First-principles data

According to hybrid DFT (HSE06), the AgTlO2 (11-20) surface (R-3m) (8.6 Å thick film) has a theoretical bandgap energy of 0.91 eV.
At the hybrid DFT (HSE06) level, the La2Cu3Al (10-10) surface (P63/mmc) (4.8 Å thick film) shows a theoretical bandgap energy of 0.00 eV.
At the r²SCAN+rVV10 level, RhPt3 (I4/mmm) shows an average DOS within approximately ±0.4 eV of the Fermi level of 1.534 states/eV per atom.
At the DFT (r2SCAN) level, NbV7Pd (Imm2) shows a density ρ of 7.355 g/cm^3, a nearest-neighbor distance averaged over all atoms of 2.556 Å, a lattice parameter a of 3.078 Å, a length of lattice vector b of 9.033 Å, a cell parameter along the c axis of 9.030 Å and a mean Nb–neighbor distance (8 nearest neighbors) of 2.691 Å.
According to DFT (r2SCAN), a neutral selenium vacancy (Vac_Se) (next to 1 Ga and 3 Mn) in Mn3GaVSe8 (R3m) (periodic cell with 26 atoms) has an average DOS within approximately ±0.4 eV of the Fermi level of 0.364 states/eV per atom, a spin polarization ratio near the Fermi energy of 97.18 %, a total spin magnetic moment of the cell of 26 Bohr magnetons and a highest spin magnetic moment among all atomic sites of 3.943 Bohr magnetons.
At the DFT-PBEsol level, the CdO (001) surface (Fm-3m) (21.2 Å thick film) (remark: doubtful: two programs disagree under PBEsol) shows an absorptance of the freestanding film at 589 nm of 6.741 %.
According to DFT-PBEsol, a neutral tantalum vacancy (V_Ta) in TaNbWMo (F-43m) (periodic cell with 32 atoms) has an average DOS within approximately ±0.4 eV of the Fermi level of 0.753 states/eV per atom.
At the hybrid DFT (HSE06) level, a scandium substitutional on hafnium (Sc_Hf) in Cs2Ag2HfSe4 (C222) (on 1 of 4 sublattice sites) (remark: doubtful: it includes the strain energy of another functional's geometry) shows a substitutional energy of 1.05 eV.
At the hybrid DFT (HSE06) level, Ag2HgSnS3Se (Cm) shows a theoretical largest gap near EF of 0.832 eV and a theoretical E_LUMO − E_HOMO of 0.832 eV.
At the r²SCAN+D3(BJ) level, HfZrTiS3Se3 (Cm) shows a volume per atom of 22.7 A^3/atom.
According to r²SCAN+SOC, a fluorine substitutional on boron (F_B) in V3B2 (P4/mbm) (on 1 of 12 sublattice sites) has a substitutional energy of 0.91 eV.
At the PBEsol+DMFT level, the Ni2SnAs (001) surface (Pmmn) (13.0 Å thick film) shows a largest lasting magnetic moment of any d shell in the paramagnetic regime of 0.052 Bohr magnetons, a maximum short-time (τ = 0) d-shell moment of 0.986 Bohr magnetons and a quasiparticle mass renormalization of 1.220.
At the HSE06+D3(BJ) level, neutral vanadium on the aluminum site in VAl2Cl8 (C2/c) (periodic cell with 44 atoms) shows a theoretical largest gap near EF of 2.801 eV, a theoretical E_LUMO − E_HOMO of 2.801 eV, a total spin magnetic moment of the cell of 14 Bohr magnetons and a highest spin magnetic moment among all atomic sites of 2.662 Bohr magnetons.
At the hybrid DFT (HSE06) level, a neutral copper vacancy (V_Cu) in Gd3Cu3Sb4 (I-43d) (periodic cell with 40 atoms) shows a highest spin magnetic moment among all atomic sites of 6.919 Bohr magnetons.
At the vdW-DF3-opt1 level, RhAg5Au3 (Imm2) (remark: doubtful: it includes the strain energy of another functional's geometry) shows a formation energy per atom of 0.03 eV per atom.
According to optB86b-vdW, LiCa2ReO6 (C2/m) has a theoretical largest gap near EF of 2.077 eV and a theoretical E_LUMO − E_HOMO of 2.077 eV.